r2SCAN meta-GGA predicts that Fe6CoAu2 [I4/mmm] has a crystallographic density D_x of 11.14 g/cc, an energy relative to the most stable decomposition products of 24 meV/atom, an E_coh of 4.43 eV/atom and a total DOS at the Fermi energy of 0.50 per eV per atom.